Crystal; Case; Method; Remark; z(Si) − z(top atoms of clean surface) [angstrom]; Nearest-neighbor Si–Nb distance [angstrom]; q_Bader(Si) [e]
Nb(110) with subsurface interstitial Si; 1.6 Si atoms/nm², most stable site 2.15 to 4.3 Å deep; rev-vdW-DF2; metastable, as a structure with a displaced host atom lies lower; -3.40; 2.31; -0.92